First-principles data

When a substitutional zinc dopant paired with a silicon self-interstitial (Zn_Si–Si_i) in Si (total spin moment of 1 μB in the +1 charge state and 0 μB in the 0 charge state) is calculated with HSE (remark: it has rearranged away from the named sites; such values missed their lab check), the emission FWHM at 0 K for electron capture in charge state +1 is 0.04 eV and the emission FWHM at 0 K for hole capture in charge state 0 is 0.04 eV. We ran DD-r²SCAN on interstitial nickel (Ni_i) in monoclinic HfO2 in P2_1/c, no. 14 (total spin moment of 1 μB in the +3 charge state and 0 μB in the +2 charge state) (remark: such values missed their lab check) and found that its emission FWHM at 0 K for electron capture in charge state +3 is 0.51 eV. We ran HISS on interstitial nitrogen (N_i) in m-O2Zr (overall spin moment 1 μB when the defect charge is +4, 0 μB when it is +3, metastable arrangement when it is +3) (remark: one charge is never the lowest (negative U); such values missed their lab check) and found that its emission FWHM at 0 K for electron capture in charge state +4 is 0.77 eV. When a substitutional arsenic dopant paired with interstitial hydrogen (As_C–H_i) in cubic diamond (C) (overall spin moment 1 μB when the defect charge is +1, 0 μB when it is 0, metastable arrangement when it is 0) is calculated with HSE (remark: the pair isn't bound at some charges; such values missed their lab check), the emission FWHM at 0 K for electron capture in charge state +1 is 0.36 eV and the emission FWHM at 0 K for hole capture in charge state 0 is 0.30 eV. We ran r²SCAN on C on N's site next to a vacancy of N in beta-Si3N4 in P63/m (on the N site with 3 Si neighbours at a mean 1.73 Å and the N site with 3 Si neighbours at a mean 1.74 Å, net spin 1 μB at charge -1 and 0 μB at charge -2, in a metastable form at charge -2) (remark: the pair isn't bound at some charges; such values missed their lab check) and found that its emission FWHM at 0 K for hole capture in charge state -2 is 0.55 eV.